[r²SCAN+U] Fe2(SO4)2(OH)·H2O in P1 (remark: the magnetic order is undecided): magnetization M = 0.1 μB/atom
[r²SCAN] LiRuO2F2 in I41md: largest altermagnetic band splitting = 1.06 eV, avg. altermagnetic splitting ΔE_avg = 0.238 eV, altermagnetic (AM) stabilisation energy ΔE = min(E_non-AM) − min(E_AM) = 83.1 meV per magnetic atom
[r²SCANh] YMoO4 in I41/a, No. 88: volume per atom = 12 Å³/atom
[r²SCAN] Ba3Mn2Ni4P6 in I4/mmm, No. 139: volume per atom = 19 Å³/atom
[r²SCAN] CsTl4Cl5 in R-3m: magnetization M = 0.0 μB/atom
[r²SCAN] Na5FeO4 in Pmmn, No. 59: crystallographic density D_x = 2.77 g/cm³, energy relative to competing phases = 1 meV/atom, E_coh = 3.72 eV atom⁻¹
[r²SCAN+rVV10] PbMgMn2O6 in R-3, No. 148: magnetization M = 0.0 μB/atom
[GGA-PBE] Ta2NbSiB in Cmmm, No. 65: magnetization M = 0.0 μB/atom
[r²SCAN+U] Y2FeScO6 in R3, No. 146: ΔH_f = -3.4 eV atom⁻¹
[r²SCAN+rVV10] Ni(NH3)2I2 in Cm: crystallographic density D_x = 3.57 g/cm³, E_coh = 3.27 eV atom⁻¹
[GGA-PBE] Ti5Zn4B10 in P3m1, No. 156: volume per atom = 10 Å³/atom
[r²SCAN] Ba2MgCoO6 in Fm-3m, No. 225: volume per atom = 12 Å³/atom
[r²SCAN] Ba2NiCoO6 in P-3m1, No. 164: ΔH_f = -2.0 eV atom⁻¹
[r²SCAN] Gd2Pd4PtHg in Cmmm: magnetization M = 0.0 μB/atom
[rev-vdW-DF2] TlTaCl6 in C2/c, No. 15: ΔH_f = -1.5 eV atom⁻¹
[r²SCAN] Fe2AsP in P21/m, No. 11: maximum local magnetic moment = 1.62 μ_B, μ_0M_s = 0.00 T, magnitude of the spin polarization at the Fermi level = 0.0 %, ferromagnetic stabilization energy relative to the lowest competing magnetic order = -122 meV per magnetic atom